Simulation summary

- Mg2In6Bi (C2/m): r²SCAN states at the Fermi level 0.43 per eV per atom
- Sn$_6$YLa (P4/mmm): r²SCAN mean interband ε2 from 800 to 2500 nm 45
- Hf$_2$ON$_2$ (P1): r²SCAN computed least direct gap 2.42 eV, computed band gap with spin-orbit coupling 2.41 eV
- RaGe$_6$N$_8$ (Imm2): r²SCAN bulk modulus 134 GPa
- ZnRh$_2$La$_2$ (P4/mbm): r²SCAN electrons per atom (filled shells, La 5d) 2.3, band centre from the Fermi level (filled shells, La 5d) -2.34 eV, electrons per atom (filled shells, La 4f) 0.2, band centre from the Fermi level (filled shells, La 4f) -1.83 eV, electrons per atom (filled shells, Rh 4d) 8.4, band centre from the Fermi level (filled shells, Rh 4d) -2.24 eV
- TiZrCuO$_5$ (P2$_1$2$_1$2$_1$): r²SCAN+U mean field temperature 49 K, Curie Weiss temperature -52 K, magnon bandwidth 27 meV, fastest magnon speed 14 km/s
- Sn$_5$La$_8$S (I-4): r²SCAN volume 33 Å³/atom
- Nb3GeB (Cmcm): r²SCAN unscreened plasma energy of free electrons 2.93 eV, least unscreened plasma energy over polarisations 2.79 eV, lowest plasmon 20.25 eV, sunlight absorbed by an opaque piece 44 %, daylight through a 10 nm film 24 %, width of hyperbolic range 0.00 eV